Calculated properties

crystal  space group  case  functional  result  experiment
Cd3Hg2STe4  R3m  -  PET-OMAD-S (machine-learned potential)  lowest optical-branch frequency at the BZ center (negative for an imaginary mode) 15.35 1/cm  -
ordered AlAs0.6P0.4  R3m  -  MACE-MPA-0 (machine-learned potential)  lowest optical-branch frequency at the BZ center (negative for an imaginary mode) 55.87 1/cm  -
silver gallium sulfide  P3m1  -  r2SCAN  lowest optical-branch frequency at the BZ center (negative for an imaginary mode) 47.17 1/cm; ⟨ε∞⟩ 8.691; n_avg (long-wavelength limit, mean over directions) 2.948  AgGaS2 (chalcopyrite, I-42d): electronic permittivity = 5.7, refractive index = 2.4 (mid-infrared)
Ti3Rh  Cmcm  -  PET-OMAD-S (machine-learned potential)  lowest optical-branch frequency at the BZ center (negative for an imaginary mode) 105.9 1/cm  -
Pd5In  R32  -  PBEsol  lowest optical-branch frequency at the BZ center (negative for an imaginary mode) 81.42 1/cm  -
cubic BaFeO3  -  -1.2% biaxial strain in the (111) plane  PET-OMat-S (machine-learned potential)  lowest optical-branch frequency at the BZ center (negative for an imaginary mode) 162.8 1/cm  -
SrFe2SiP  I4mm  on the lattice of CaFe2SiP  HSE06  lowest optical-branch frequency at the BZ center (negative for an imaginary mode) 182.3 1/cm  -
Sr3SSe2  P-3m1  +0.5% uniaxial strain along [1-100]  r2SCAN  lowest optical-branch frequency at the BZ center (negative for an imaginary mode) 79.13 1/cm  -
YSc2Al6  P6/mmm  -  HSE06  lowest optical-branch frequency at the BZ center (negative for an imaginary mode) 146.2 1/cm  -
Y2ZrP3  I4/mmm  +1% biaxial strain in the (001) plane  r2SCAN  lowest optical-branch frequency at the BZ center (negative for an imaginary mode) 106.0 1/cm  -
Pb2SnF8  C2/m  -  PBEsol  lowest optical-branch frequency at the BZ center (negative for an imaginary mode) 57.35 1/cm; ⟨ε∞⟩ 2.886; n_avg (long-wavelength limit, mean over directions) 1.699  -
BeZn5SSe5  Pm  at 1.5 GPa  r2SCAN  lowest optical-branch frequency at the BZ center (negative for an imaginary mode) 50.53 1/cm; ⟨ε∞⟩ 6.097; n_avg (long-wavelength limit, mean over directions) 2.469  -
aluminum thiophosphate  I-4  +1% biaxial strain in the (001) plane  r2SCAN  lowest optical-branch frequency at the BZ center (negative for an imaginary mode) 109.4 1/cm; mean phonon thermal conductivity κph at a temperature of 300 K 8.963 W/mK; κL (⊥ c, 300 K) 8.496 W/mK; lattice thermal conductivity in the c direction at 300 K 9.896 W/mK; average κL at 300 K (isotopically pure) 9.045 W/mK  -
Li4SrSb2  R-3m  +1.5% shear strain between [1-100] and [0001]  HSE06  lowest optical-branch frequency at the BZ center (negative for an imaginary mode) 65.34 1/cm  -
Co2Al2Si  P-3m1  +2% uniaxial strain along [0001]  HSE06  lowest optical-branch frequency at the BZ center (negative for an imaginary mode) 236.4 1/cm  -
Ba2HfS2Se2  I4/mmm  -1.2% biaxial strain in the (001) plane  PET-OMat-S (machine-learned potential)  lowest optical-branch frequency at the BZ center (negative for an imaginary mode) 57.52 1/cm  -